Simulation summary

According to r2SCAN+rVV10 + SOC, free-standing monolayer BiOCl (remark: such values missed their lab check) has a valence band edge position relative to vacuum of -7.74 eV. At the ωB97M-V//r2SCAN+rVV10 level, the reaction O-H* + RuCp2 → O-Ru(C5H5)* + CpH (RuCp2 = bis(cyclopentadienyl)ruthenium) at a full inhibitor layer of butylphosphonic acid (bound by BuPO3H2 + OH* → PC4H10O3* + H2O; 3.4 per nm²), less one molecule per cell, on amorphous SiO2 with 4.1 OH/nm² (1.45 nm² supercell) (remark: not checked against measurements; one patch of a glass that a learned potential made; the separated products may be too high; the slab has a lower form) shows an E(separated products) − E(separated reactants) of 1.94 eV.